DFT results

Boltzmann equation in r²SCAN+U, with V's mass set to 24.3 gives orthorhombic VO (Pmmn) (temperature: 300, mass of: V, mass: 24.3) (remark: without scattering by spins) a mean lattice thermal conductivity at 300 K by the Boltzmann equation in r2SCAN+U, with one element's mass changed of 104.87 W/(m K), a lattice thermal conductivity in its best direction at 300 K by the Boltzmann equation in r2SCAN+U, with one element's mass changed of 128.15 W/(m K), a lattice thermal conductivity in its worst direction at 300 K by the Boltzmann equation in r2SCAN+U, with one element's mass changed of 88.94 W/(m K), a ratio of the best direction's lattice thermal conductivity to the worst's at 300 K by the Boltzmann equation in r2SCAN+U, with one element's mass changed of 1.44, a mean lattice thermal conductivity with one isotope of each element at 300 K by the Boltzmann equation in r2SCAN+U, with one element's mass changed of 105.23 W/(m K) and a lattice thermal conductivity along a at 300 K by the Boltzmann equation in r2SCAN+U, with one element's mass changed of 128.15 W/(m K).
Boltzmann equation in r²SCAN+U, with O's mass set to 32 gives delafossite CuRhO2 (temperature: 300, mass of: O, mass: 32.0) a mean lattice thermal conductivity at 300 K by the Boltzmann equation in r2SCAN+U, with one element's mass changed of 55.25 W/(m K), a lattice thermal conductivity in its best direction at 300 K by the Boltzmann equation in r2SCAN+U, with one element's mass changed of 57.66 W/(m K), a lattice thermal conductivity in its worst direction at 300 K by the Boltzmann equation in r2SCAN+U, with one element's mass changed of 50.43 W/(m K), a ratio of the best direction's lattice thermal conductivity to the worst's at 300 K by the Boltzmann equation in r2SCAN+U, with one element's mass changed of 1.14, a mean lattice thermal conductivity with one isotope of each element at 300 K by the Boltzmann equation in r2SCAN+U, with one element's mass changed of 56.09 W/(m K) and a mean width of the phonons, as a share of their frequency, at 300 K by the Boltzmann equation in r2SCAN+U, with one element's mass changed of 0.76 %.
Boltzmann equation in r²SCAN+U, with Ag's mass set to 23 predicts that 3R-AgCoO2 (temperature: 300, mass of: Ag, mass: 23.0) has a mean lattice thermal conductivity at 300 K by the Boltzmann equation in r2SCAN+U, with one element's mass changed of 95.98 W/(m K), a lattice thermal conductivity in its best direction at 300 K by the Boltzmann equation in r2SCAN+U, with one element's mass changed of 112.63 W/(m K), a lattice thermal conductivity in its worst direction at 300 K by the Boltzmann equation in r2SCAN+U, with one element's mass changed of 62.68 W/(m K), a ratio of the best direction's lattice thermal conductivity to the worst's at 300 K by the Boltzmann equation in r2SCAN+U, with one element's mass changed of 1.80, a mean lattice thermal conductivity with one isotope of each element at 300 K by the Boltzmann equation in r2SCAN+U, with one element's mass changed of 96.91 W/(m K) and a mean width of the phonons, as a share of their frequency, at 300 K by the Boltzmann equation in r2SCAN+U, with one element's mass changed of 0.34 %.
Boltzmann equation in r²SCAN+U, with Zn's mass set to 58.7 gives tetragonal ZnNiO2 (P4/mmm) (temperature: 300, grain: 20, mass of: Zn, mass: 58.7) (remark: without scattering by spins) a mean lattice thermal conductivity at 300 K by the Boltzmann equation in r2SCAN+U, with one element's mass changed of 20.77 W/(m K), a lattice thermal conductivity in its best direction at 300 K by the Boltzmann equation in r2SCAN+U, with one element's mass changed of 21.38 W/(m K), a lattice thermal conductivity in its worst direction at 300 K by the Boltzmann equation in r2SCAN+U, with one element's mass changed of 19.54 W/(m K), a ratio of the best direction's lattice thermal conductivity to the worst's at 300 K by the Boltzmann equation in r2SCAN+U, with one element's mass changed of 1.09, a mean lattice thermal conductivity with one isotope of each element at 300 K by the Boltzmann equation in r2SCAN+U, with one element's mass changed of 21.17 W/(m K) and a lattice thermal conductivity along a at 300 K by the Boltzmann equation in r2SCAN+U, with one element's mass changed of 21.38 W/(m K).
Boltzmann equation in r²SCAN+U, with Mg's mass set to 58.7 predicts that rhombohedral MgNiO2 (R-3m) (temperature: 300, mass of: Mg, mass: 58.7) (remark: without scattering by spins) has a mean lattice thermal conductivity at 300 K by the Boltzmann equation in r2SCAN+U, with one element's mass changed of 25.66 W/(m K), a lattice thermal conductivity in its best direction at 300 K by the Boltzmann equation in r2SCAN+U, with one element's mass changed of 26.52 W/(m K), a lattice thermal conductivity in its worst direction at 300 K by the Boltzmann equation in r2SCAN+U, with one element's mass changed of 25.23 W/(m K), a ratio of the best direction's lattice thermal conductivity to the worst's at 300 K by the Boltzmann equation in r2SCAN+U, with one element's mass changed of 1.05, a mean lattice thermal conductivity with one isotope of each element at 300 K by the Boltzmann equation in r2SCAN+U, with one element's mass changed of 26.76 W/(m K) and a lattice thermal conductivity along a at 300 K by the Boltzmann equation in r2SCAN+U, with one element's mass changed of 25.23 W/(m K).
Boltzmann equation in r²SCAN+U, with Al's mass set to 96 gives rhombohedral AlMo(BO3)2 (R-3) (temperature: 300, mass of: Al, mass: 96.0) (remark: without scattering by spins) a mean lattice thermal conductivity at 300 K by the Boltzmann equation in r2SCAN+U, with one element's mass changed of 27.56 W/(m K), a lattice thermal conductivity in its best direction at 300 K by the Boltzmann equation in r2SCAN+U, with one element's mass changed of 29.48 W/(m K), a lattice thermal conductivity in its worst direction at 300 K by the Boltzmann equation in r2SCAN+U, with one element's mass changed of 23.71 W/(m K), a ratio of the best direction's lattice thermal conductivity to the worst's at 300 K by the Boltzmann equation in r2SCAN+U, with one element's mass changed of 1.24, a mean lattice thermal conductivity with one isotope of each element at 300 K by the Boltzmann equation in r2SCAN+U, with one element's mass changed of 28.37 W/(m K) and a lattice thermal conductivity along a at 300 K by the Boltzmann equation in r2SCAN+U, with one element's mass changed of 29.48 W/(m K).
Boltzmann equation in r²SCAN+U, with Ba's mass set to 226 predicts that tetragonal Ba2FeWO6 (I4/mmm) (temperature: 300, mass of: Ba, mass: 226.0) (remark: without scattering by spins) has a mean lattice thermal conductivity at 300 K by the Boltzmann equation in r2SCAN+U, with one element's mass changed of 4.21 W/(m K), a lattice thermal conductivity in its best direction at 300 K by the Boltzmann equation in r2SCAN+U, with one element's mass changed of 4.63 W/(m K), a lattice thermal conductivity in its worst direction at 300 K by the Boltzmann equation in r2SCAN+U, with one element's mass changed of 3.99 W/(m K), a ratio of the best direction's lattice thermal conductivity to the worst's at 300 K by the Boltzmann equation in r2SCAN+U, with one element's mass changed of 1.16, a mean lattice thermal conductivity with one isotope of each element at 300 K by the Boltzmann equation in r2SCAN+U, with one element's mass changed of 4.22 W/(m K) and a lattice thermal conductivity along a at 300 K by the Boltzmann equation in r2SCAN+U, with one element's mass changed of 3.99 W/(m K).
Boltzmann equation in r²SCAN+U+rVV10, with Ti's mass set to 91.2 predicts that hexagonal Zr2TiCl6 (P6_3/m) (temperature: 300, grain: 20, mass of: Ti, mass: 91.2) (remark: without scattering by spins) has a mean lattice thermal conductivity at 300 K by the Boltzmann equation in r2SCAN+U, with one element's mass changed of 11.05 W/(m K), a mean lattice thermal conductivity with one isotope of each element at 300 K by the Boltzmann equation in r2SCAN+U, with one element's mass changed of 11.52 W/(m K) and a mean lattice thermal conductivity in grains of 20 nm at 300 K by the Boltzmann equation in r2SCAN+U, with one element's mass changed of 3.44 W/(m K).
Boltzmann equation in r²SCAN+U, with K's mass set to 10 gives KCuO2 (Cmcm) (temperature: 300, mass of: K, mass: 10.0) a mean lattice thermal conductivity at 300 K by the Boltzmann equation in r2SCAN+U, with one element's mass changed of 8.40 W/(m K), a lattice thermal conductivity in its best direction at 300 K by the Boltzmann equation in r2SCAN+U, with one element's mass changed of 18.56 W/(m K), a lattice thermal conductivity in its worst direction at 300 K by the Boltzmann equation in r2SCAN+U, with one element's mass changed of 2.46 W/(m K), a ratio of the best direction's lattice thermal conductivity to the worst's at 300 K by the Boltzmann equation in r2SCAN+U, with one element's mass changed of 7.56, a mean lattice thermal conductivity with one isotope of each element at 300 K by the Boltzmann equation in r2SCAN+U, with one element's mass changed of 8.46 W/(m K) and a mean width of the phonons, as a share of their frequency, at 300 K by the Boltzmann equation in r2SCAN+U, with one element's mass changed of 3.02 %.
Boltzmann equation in r²SCAN+U, with Ba's mass set to 300 predicts that orthorhombic BaLu2MnO5 (Pnma) (temperature: 300, mass of: Ba, mass: 300.0) (remark: without scattering by spins) has a mean lattice thermal conductivity at 300 K by the Boltzmann equation in r2SCAN+U, with one element's mass changed of 2.82 W/(m K), a lattice thermal conductivity in its best direction at 300 K by the Boltzmann equation in r2SCAN+U, with one element's mass changed of 3.19 W/(m K), a lattice thermal conductivity in its worst direction at 300 K by the Boltzmann equation in r2SCAN+U, with one element's mass changed of 2.62 W/(m K), a ratio of the best direction's lattice thermal conductivity to the worst's at 300 K by the Boltzmann equation in r2SCAN+U, with one element's mass changed of 1.22, a mean lattice thermal conductivity with one isotope of each element at 300 K by the Boltzmann equation in r2SCAN+U, with one element's mass changed of 2.83 W/(m K) and a lattice thermal conductivity along a at 300 K by the Boltzmann equation in r2SCAN+U, with one element's mass changed of 2.64 W/(m K).
Boltzmann equation in r²SCAN+U, with K's mass set to 85.5 predicts that monoclinic KAlV3O8 (Cm) (temperature: 300, mass of: K, mass: 85.5) (remark: without scattering by spins) has a mean lattice thermal conductivity at 300 K by the Boltzmann equation in r2SCAN+U, with one element's mass changed of 5.35 W/(m K), a lattice thermal conductivity in its best direction at 300 K by the Boltzmann equation in r2SCAN+U, with one element's mass changed of 9.78 W/(m K), a lattice thermal conductivity in its worst direction at 300 K by the Boltzmann equation in r2SCAN+U, with one element's mass changed of 2.83 W/(m K), a ratio of the best direction's lattice thermal conductivity to the worst's at 300 K by the Boltzmann equation in r2SCAN+U, with one element's mass changed of 3.46, a mean lattice thermal conductivity with one isotope of each element at 300 K by the Boltzmann equation in r2SCAN+U, with one element's mass changed of 5.40 W/(m K) and a lattice thermal conductivity along a at 300 K by the Boltzmann equation in r2SCAN+U, with one element's mass changed of 2.83 W/(m K).
Boltzmann equation in r²SCAN+U, with Cl's mass set to 19 predicts that monoclinic Li2VO2Cl (C2/m) (temperature: 300, mass of: Cl, mass: 19.0) (remark: without scattering by spins) has a mean lattice thermal conductivity at 300 K by the Boltzmann equation in r2SCAN+U, with one element's mass changed of 4.00 W/(m K), a lattice thermal conductivity in its best direction at 300 K by the Boltzmann equation in r2SCAN+U, with one element's mass changed of 4.79 W/(m K), a lattice thermal conductivity in its worst direction at 300 K by the Boltzmann equation in r2SCAN+U, with one element's mass changed of 2.65 W/(m K), a ratio of the best direction's lattice thermal conductivity to the worst's at 300 K by the Boltzmann equation in r2SCAN+U, with one element's mass changed of 1.81, a mean lattice thermal conductivity with one isotope of each element at 300 K by the Boltzmann equation in r2SCAN+U, with one element's mass changed of 4.03 W/(m K) and a lattice thermal conductivity along a at 300 K by the Boltzmann equation in r2SCAN+U, with one element's mass changed of 4.57 W/(m K).
Boltzmann equation in r²SCAN+U, with Co's mass set to 27 predicts that orthorhombic KNi2CoO6 (Cmcm) (temperature: 300, mass of: Co, mass: 27.0) has a mean lattice thermal conductivity at 300 K by the Boltzmann equation in r2SCAN+U, with one element's mass changed of 27.26 W/(m K), a lattice thermal conductivity in its best direction at 300 K by the Boltzmann equation in r2SCAN+U, with one element's mass changed of 42.53 W/(m K), a lattice thermal conductivity in its worst direction at 300 K by the Boltzmann equation in r2SCAN+U, with one element's mass changed of 2.04 W/(m K), a ratio of the best direction's lattice thermal conductivity to the worst's at 300 K by the Boltzmann equation in r2SCAN+U, with one element's mass changed of 20.88, a mean lattice thermal conductivity with one isotope of each element at 300 K by the Boltzmann equation in r2SCAN+U, with one element's mass changed of 29.18 W/(m K) and a mean width of the phonons, as a share of their frequency, at 300 K by the Boltzmann equation in r2SCAN+U, with one element's mass changed of 0.66 %.
Boltzmann equation in r²SCAN+U, with Ni's mass set to 24.3 gives Mg11NiO12 (P4/mmm) (temperature: 300, grain: 20, mass of: Ni, mass: 24.3) (remark: without scattering by spins) a mean lattice thermal conductivity at 300 K by the Boltzmann equation in r2SCAN+U, with one element's mass changed of 46.33 W/(m K), a lattice thermal conductivity in its best direction at 300 K by the Boltzmann equation in r2SCAN+U, with one element's mass changed of 48.61 W/(m K), a lattice thermal conductivity in its worst direction at 300 K by the Boltzmann equation in r2SCAN+U, with one element's mass changed of 45.19 W/(m K), a ratio of the best direction's lattice thermal conductivity to the worst's at 300 K by the Boltzmann equation in r2SCAN+U, with one element's mass changed of 1.08, a mean lattice thermal conductivity with one isotope of each element at 300 K by the Boltzmann equation in r2SCAN+U, with one element's mass changed of 51.27 W/(m K) and a lattice thermal conductivity along a at 300 K by the Boltzmann equation in r2SCAN+U, with one element's mass changed of 45.19 W/(m K).
Boltzmann equation in r²SCAN+U+rVV10, with Zn's mass set to 24.3 predicts that spinel ZnCo2O4 (temperature: 300, mass of: Zn, mass: 24.3) has a mean lattice thermal conductivity at 300 K by the Boltzmann equation in r2SCAN+U, with one element's mass changed of 91.83 W/(m K), a lattice thermal conductivity in its best direction at 300 K by the Boltzmann equation in r2SCAN+U, with one element's mass changed of 91.83 W/(m K), a lattice thermal conductivity in its worst direction at 300 K by the Boltzmann equation in r2SCAN+U, with one element's mass changed of 91.83 W/(m K), a ratio of the best direction's lattice thermal conductivity to the worst's at 300 K by the Boltzmann equation in r2SCAN+U, with one element's mass changed of 1.00, a mean lattice thermal conductivity with one isotope of each element at 300 K by the Boltzmann equation in r2SCAN+U, with one element's mass changed of 92.81 W/(m K) and a mean width of the phonons, as a share of their frequency, at 300 K by the Boltzmann equation in r2SCAN+U, with one element's mass changed of 0.40 %.
Boltzmann equation in r²SCAN+U+rVV10, with Hg's mass set to 65.4 predicts that Hg2WO4 (C2/c) (temperature: 300, mass of: Hg, mass: 65.4) has a mean lattice thermal conductivity at 300 K by the Boltzmann equation in r2SCAN+U, with one element's mass changed of 3.07 W/(m K), a lattice thermal conductivity in its best direction at 300 K by the Boltzmann equation in r2SCAN+U, with one element's mass changed of 5.50 W/(m K), a lattice thermal conductivity in its worst direction at 300 K by the Boltzmann equation in r2SCAN+U, with one element's mass changed of 1.34 W/(m K), a ratio of the best direction's lattice thermal conductivity to the worst's at 300 K by the Boltzmann equation in r2SCAN+U, with one element's mass changed of 4.11, a mean lattice thermal conductivity with one isotope of each element at 300 K by the Boltzmann equation in r2SCAN+U, with one element's mass changed of 3.07 W/(m K) and a mean width of the phonons, as a share of their frequency, at 300 K by the Boltzmann equation in r2SCAN+U, with one element's mass changed of 3.11 %.